Computed values

According to r2SCAN+D3(BJ), the point defect N_{O} in α-quartz GeO2 (16.7% N-doped) has a total spin magnetic moment of the cell of 1 μ_B and a maximum atom-resolved spin moment of 0.332 μ_B.
According to SevenNet-0 (machine-learned potential), CaZn2Si2 (space group Imm2) has a heat of formation of -0.23 eV per atom.
According to PBE, the neutral point defect Vac_{S} (site 2 of 2) in ordered PbS0.5Se0.25Te0.25 (space group R3m) (biaxially strained by -2% in the (0001) plane, cell of 32 atoms) has a theoretical electronic gap between occupied and empty levels of 0.000 eV.
At the HSE06 level, a 2D sheet of SnAsSe3 shows a theoretical largest eigenvalue gap in the neighborhood of the Fermi level of 1.165 eV and a theoretical electronic gap between occupied and empty levels of 1.165 eV.